(cyclopentadienyl)tris(dimethylamido)hafnium adsorbed on a full inhibitor layer of 1,2,4-triazole (bound by triazole → C2H3N3*; 2.7 per nm²) on bare W(110) (1.48 nm² cell) was studied in r2SCAN+rVV10 (remark: not checked against measurements), where its molecular adsorption energy (negative if bound) equals -1.21 eV.
Tricarbonyl(trimethylenemethane)ruthenium adsorbed on a full inhibitor layer of butyltrihydroxysilane (bound by Si(nBu)(OH)3 + H* → SiC4H11O2* + H2O; 2.8 per nm²), less one molecule per cell, on a-SiO2 with an OH site density of 4.1 sites/nm² (1.45 nm² cell) was studied in r2SCAN+rVV10 (remark: not checked against measurements; one patch of a glass that a learned potential made; the slab has a lower form), where its molecular adsorption energy (negative if bound) equals -0.66 eV.
RuO4 adsorbed on a full inhibitor layer of HCOOH (bound by HCOOH → CHO2* + ½ H2; 7.6 per nm²), less one molecule per cell, on bare Ru(0001) slab (1.57 nm² cell) was studied in optB88-vdW//r2SCAN+rVV10 (remark: not checked against measurements; the inhibitors move aside, over an unknown barrier), where its molecular adsorption energy (negative if bound) equals -2.23 eV.
Bis(acetylacetonato)dioxomolybdenum adsorbed on a full inhibitor layer of acetylacetone (enol) (bound by Hacac + NH2* → C5H7O2* + NH3; 3.4 per nm²) on amorphous Si3N4 surface with 4.3 NH2 nm⁻² and 4.3 NH nm⁻² (1.16 nm² cell) was studied in HSE06-D3(BJ)//r2SCAN+rVV10 (remark: not checked against measurements; crowded by its periodic images; one patch of a glass that a learned potential made; the slab has a lower form), where its molecular adsorption energy (negative if bound) equals -1.10 eV.